Computed values

PBEsol ΔSCF on r2SCAN+rVV10 geometries predicts that a surface Al atom (bonded to 3 F and 3 O; 1.6 Å below the surface's top heavy atom; one of 10 alike) of fluorinated α-Al2O3(1-102), with 8.2 terminal F and 8.2 bridging F per nm² (remark: its lab check passed, but had no case like this; the surface is metastable, as it has a lower form; its calibration, in a metal, may not carry over) has an Al 2p3/2 binding energy (referenced to the vacuum level, calibrated to one measured line) of 84.04 eV.